Simulation summary

## As for Ge in plane 3 (site 1, with 4 Ge as neighbours) at a contact of amorphous Ti0.50Ge0.50 on Ge, sample 2
a tunnelling model on r2SCAN (our DFT code, on VASP's structure) results
log10 of the specific contact resistivity in Ω·cm²: -9.56

## As for Si in plane 2 (site 2, with 1 Ti and 4 Si as neighbours) at a contact of amorphous Ti0.50Si0.50 on Si, sample 26
a tunnelling model on r2SCAN (our DFT code, unrelaxed) results
log10 of the specific contact resistivity in Ω·cm²: -9.44

## Sb substituting for Ge in plane 4 (site 6, 2 Ge and 2 Si neighbors) at the a-Ti0.50(Si,Ge)0.50/Si0.5Ge0.5 interface, wide sample 6
a tunnelling model on HSE06+SOC results
log10 of the specific contact resistivity in Ω·cm²: -9.16

## Al-on-Si defect in atomic layer 2 (site 3, next to 4 Si atoms) of the Si/amorphous Ni0.50Si0.50 junction, sample 4
a tunnelling model on r2SCAN (VASP, relaxed) results
log10 of the specific contact resistivity in Ω·cm²: -9.32

## selenium incorporated in the film on the silicon site surrounded by 6 titanium and 1 silicon atoms (site 4) in sample 6 of silicon contacted with amorphous Ti0.50Si0.50
a tunnelling model on r2SCAN (VASP, unrelaxed) results
log10 of the specific contact resistivity in Ω·cm²: -9.37

## P replacing Si in atomic plane 1 of the interface between amorphous Ti0.50Si0.50 and Si (site 5, coordinated to 1 Ti and 4 Si, wide sample 6)
a tunnelling model on r2SCAN (VASP, relaxed, k points: 3) results
log10 of the specific contact resistivity in Ω·cm²: -9.18

## Al in a void of the film (site 2, with 4 Ge and 2 Si as neighbours) at a contact of amorphous Ti0.50(Si,Ge)0.50 on Si0.5Ge0.5, sample 12
a tunnelling model on r2SCAN (VASP, relaxed) results
log10 of the specific contact resistivity in Ω·cm²: -9.16

## Sn for Si in the film (site 10, with 4 Ti and 3 Si as neighbours) at a contact of amorphous Ti0.50Si0.50 on Si, wide sample 10
a tunnelling model on r2SCAN (VASP, relaxed) results
log10 of the specific contact resistivity in Ω·cm²: -9.16

## In-on-Si defect in atomic layer 4 (site 1, next to 4 Si atoms) of the Si/amorphous Ti0.50Si0.50 junction, sample 11
a tunnelling model on r2SCAN (VASP, relaxed) results
log10 of the specific contact resistivity in Ω·cm²: -9.22

## amorphous Ti0.62(Si,Ge)0.38 contact on Si0.5Ge0.5 (sample 1) with P in place of the plane-1 Si atom at site 3 (adjacent to 2 Ti, 1 Ge and 2 Si)
a tunnelling model on r2SCAN (VASP, relaxed, force limit: 0.01) results
log10 of the specific contact resistivity in Ω·cm²: -9.18

## a-Ti0.50Si0.50/Si contact with Si-site S in the film (wide sample #8, site #3, neighbors 6 × Ti, 1 × Si)
a tunnelling model on r2SCAN (VASP, relaxed) results
log10 of the specific contact resistivity in Ω·cm²: -9.13

## Sb for Si in plane 4 (site 1, with 4 Si as neighbours) at a contact of amorphous Zr0.50Si0.50 on Si, sample 2
a tunnelling model on r2SCAN (VASP, unrelaxed) results
log10 of the specific contact resistivity in Ω·cm²: -9.50

## Sb for Si in plane 1 (site 1, with 2 Pt and 2 Si as neighbours) at a contact of amorphous Pt0.50Si0.50 on Si, sample 2
a tunnelling model on r2SCAN (VASP, relaxed, k points: 4, spin orbit: False) results
log10 of the specific contact resistivity in Ω·cm²: -8.86

## Si0.5Ge0.5/amorphous Ti0.33(Si,Ge)0.67 interface (sample 3) with Ga in place of Si at site 1 of layer 3 (neighboring atoms: 1 Ge and 3 Si)
a tunnelling model on r2SCAN (VASP, unrelaxed) results
log10 of the specific contact resistivity in Ω·cm²: -9.35

## sample 4 of silicon contacted by amorphous Ni0.50Si0.50 with the Si atom at site 1 of plane 1 (adjacent to 1 Ni and 3 Si) replaced by Sb
a tunnelling model on r2SCAN (VASP, relaxed, k points: 4, spin orbit: False) results
log10 of the specific contact resistivity in Ω·cm²: -9.11

## Se-on-Si defect in atomic layer 1 (site 1, next to 4 Si atoms) of the Si/amorphous Ni0.50Si0.50 junction, sample 3
a tunnelling model on r2SCAN (VASP, relaxed) results
log10 of the specific contact resistivity in Ω·cm²: -9.37